Computed values

formula  case  theory  result
the product complex of the gas-phase ligand exchange InH(CH3)2 + BH3 → InH2(CH3) + BH2CH3  singlet  ωB97X-D3(BJ)  In-C distance (bond that the reaction breaks) 3.54 Å; In-C Mayer bond order (bond that the reaction breaks) 0.00; B-H distance (bond that the reaction breaks) 1.30 Å; B-H Mayer bond order (bond that the reaction breaks) 0.61; In-H distance (bond that the reaction forms) 1.96 Å; In-H Mayer bond order (bond that the reaction forms) 0.34
transition state for conversion of In(CH3)2(NH2) and NH3 into In(CH3)(NH2)2 and CH4 by homogeneous vapor-phase protonolysis  singlet path  ωB97X-D3(BJ)  In-C distance (breaking bond) 2.46 Å; In-C Mayer bond order (breaking bond) 0.49; H-N distance (breaking bond) 1.32 Å; H-N Mayer bond order (breaking bond) 0.42; In-N distance (forming bond) 2.19 Å; In-N Mayer bond order (forming bond) 0.56
product complex of the gas-phase ligand exchange In(CH3)3 + Al(N(CH3)2)3 → In(N(CH3)2)(CH3)2 + Al(N(CH3)2)2(CH3)  singlet  ωB97X-D3(BJ)  In-C distance (bond that the reaction breaks) 4.58 Å; In-C Mayer bond order (bond that the reaction breaks) 0.00; Al-N distance (bond that the reaction breaks) 1.95 Å; Al-N Mayer bond order (bond that the reaction breaks) 0.71; In-N distance (bond that the reaction forms) 2.23 Å; In-N Mayer bond order (bond that the reaction forms) 0.37
the reactant complex of the gas-phase ligand exchange InH2(CH3) + AlH3 → InH3 + AlH2(CH3)  singlet  ωB97X-D3(BJ)  In-C distance (bond that the reaction breaks) 2.13 Å; In-C Mayer bond order (bond that the reaction breaks) 1.06; Al-H distance (bond that the reaction breaks) 1.73 Å; Al-H Mayer bond order (bond that the reaction breaks) 0.58; In-H distance (bond that the reaction forms) 1.95 Å; In-H Mayer bond order (bond that the reaction forms) 0.36